DFT results

compound & case & theory & remark & molecular adsorption energy (negative if bound) [eV] \\
\hline
pristine W(110) & benzaldehyde adsorbed, in-plane cell area 1.13 nm² & optB88-vdW//r2SCAN+rVV10 & not checked against measurements & -3.87 \\
a-InGaZnO$_4$ slab with 6.9 surface OH per nm² & HfCl4 adsorbed on a full inhibitor layer of aniline (bound by aniline + OH* → C6H6N* + H2O; 4.3 per nm²), less one molecule per cell,, in-plane cell area 1.16 nm² & HSE06-D3(BJ)//r2SCAN+rVV10 & not checked against measurements; includes a rearrangement of the surface; one patch of a glass that a learned potential made; the slab has a lower form & -1.38 \\
a-SiO$_2$ slab with 4.1 surface OH per nm² & H2O adsorbed on a full inhibitor layer of 1,2,4-triazole (bound by triazole + OH* → C2H2N3* + H2O; 3.4 per nm²), in-plane cell area 1.45 nm² & HSE06-D3(BJ)//r2SCAN+rVV10 & r2SCAN+rVV10 missed its lab check on layers' densities and losses; one patch of a glass that a learned potential made; the slab has a lower form & -0.58 \\
amorphous Si3N4 with 4.3 NH2 and 4.3 NH per nm² & benzenethiol adsorbed, 1.16 nm² cell & optB88-vdW//r2SCAN+rVV10 & not checked against measurements; one patch of a glass that a learned potential made; the slab has a lower form & -0.91 \\
pristine Pt(111) & HfCl4 adsorbed on a full inhibitor layer of (dimethylamino)trimethylsilane (bound by SiMe3(NMe2) → SiC5H14N* + ½ H2; 1.8 per nm²), less one molecule per cell,, in-plane cell area 1.67 nm² & rev-vdW-DF2//r2SCAN+rVV10 & not checked against measurements & -2.09 \\
bare Mo(110) & ethanol adsorbed, 1.12 nm² cell & optB88-vdW//r2SCAN+rVV10 & not checked against measurements & -0.96 \\
pristine Ru(0001) & (cyclopentadienyl)tris(dimethylamido)hafnium adsorbed on a full inhibitor layer of isopropanol (bound by iPrOH → C3H7O* + ½ H2; 3.8 per nm²), less one molecule per cell,, in-plane cell area 1.57 nm² & optB88-vdW//r2SCAN+rVV10 & not checked against measurements & -1.19 \\
OH-covered wurtzite CoO(0001) (5.7 bridging OH/nm²) as a model for the native oxide on Co & tetraisopropoxohafnium adsorbed, in-plane cell area 1.40 nm² & r2SCAN+rVV10 & not checked against measurements; includes a rearrangement of the surface & -3.03 \\
clean TiN(100) surface & HfCl4 adsorbed on a full inhibitor layer of butanal (bound by butanal → C4H7O* + ½ H2; 5.6 per nm²), in-plane cell area 1.78 nm² & rev-vdW-DF2//r2SCAN+rVV10 & not checked against measurements; its electronic state is in doubt & -0.36 \\
a-TiO$_2$ slab with 4.1 surface OH per nm² & bis(ethylcyclopentadienyl)ruthenium adsorbed, in-plane cell area 1.46 nm² & optB88-vdW//r2SCAN+rVV10 & not checked against measurements; one patch of a glass that a learned potential made & -1.44 \\
amorphous Al2O3 with 7.2 OH per nm² & pyridine adsorbed, 1.11 nm² cell & rev-vdW-DF2//r2SCAN+rVV10 & not checked against measurements; includes a surface proton's move; one patch of a glass that a learned potential made; the slab has a lower form & -1.34 \\
adsorbate-free (111) surface of CoSi$_2$ whose outermost trilayer is Si-Co-Si & (dimethylamino)trimethylsilane adsorbed, in-plane cell area 1.10 nm² & rev-vdW-DF2//r2SCAN+rVV10 & not checked against measurements & -0.92 \\
pristine Cu(111) & RuO4 adsorbed on a full inhibitor layer of 1,2,4-triazole (bound by triazole → C2H2N3* + ½ H2; 5.4 per nm²), in-plane cell area 1.48 nm² & rev-vdW-DF2//r2SCAN+rVV10 & not checked against measurements; it binds more strongly between the inhibitors & -0.41 \\
hydroxylated monoclinic ZrO$_2$($\bar{1}$11) facet bearing 4.5 bridging OH groups per square nanometer & bis(ethylcyclopentadienyl)ruthenium adsorbed on a full inhibitor layer of butanethiol (bound by BuSH + OH* → C4H9S* + H2O; 3.0 per nm²), less one molecule per cell,, in-plane cell area 1.33 nm² & ωB97M-V//r2SCAN+rVV10 & not checked against measurements; includes a rearrangement of the surface & -1.25 \\
pristine Rh(111) & HfCl4 adsorbed, in-plane cell area 0.99 nm² & r2SCAN+rVV10 & r2SCAN+rVV10's magnetism here may be an artefact & -2.68 \\
a-HfO$_2$ slab with 6.7 surface OH per nm² & tetrakis(dimethylamido)hafnium adsorbed on a full inhibitor layer of 2,2,6,6-tetramethyl-3,5-heptanedione (enol) (bound by Hthd + OH* → C11H19O2* + H2O; 1.7 per nm²), in-plane cell area 1.19 nm² & ωB97M-V//r2SCAN+rVV10 & not checked against measurements; one patch of a glass that a learned potential made & -0.76 \\
bare C54-TiSi$_2$(001) slab & tetrakis(dimethylamido)molybdenum adsorbed, in-plane cell area 1.57 nm² & optB88-vdW//r2SCAN+rVV10 & not checked against measurements; the slab has a lower form & -4.25 \\
pristine Co(0001) & HfCl4 adsorbed on a full inhibitor layer of butanal (bound by butanal → C4H7O* + ½ H2; 6.1 per nm²), in-plane cell area 1.47 nm² & rev-vdW-DF2//r2SCAN+rVV10 & not checked against measurements & -0.30 \\
a-Ta$_2$O$_5$ slab with 4.7 surface OH per nm² & dicarbonyl(cyclopentadienyl)(ethyl)ruthenium adsorbed, in-plane cell area 1.27 nm² & rev-vdW-DF2//r2SCAN+rVV10 & not checked against measurements; one patch of a glass that a learned potential made; the slab has a lower form & -0.99 \\